orthorhombic CaCu2O3 in Pmmn, orthorhombic, Bi-on-Ca substitution, sublattice concentration 1/8
functional: MACE-MPA-0 (machine-learned potential)
substitution energy: 4.00 eV

xifengite (Fe5Si3), Au-on-Si substitution, sublattice concentration 1/12
functional: DFT-r2SCAN
substitution energy: 2.02 eV

monoclinic Ba2SrCa in Cm, monoclinic, Zr-on-Ca substitution, sublattice concentration 1/9
functional: DFT-r2SCAN
remark: doubtful: it includes the strain energy of another functional's geometry
substitution energy: 2.62 eV

cubic CaMgScIn in F-43m, cubic, Y-on-Sc substitution, sublattice concentration 1/8
functional: PET-OMat-S (machine-learned potential)
substitution energy: -0.21 eV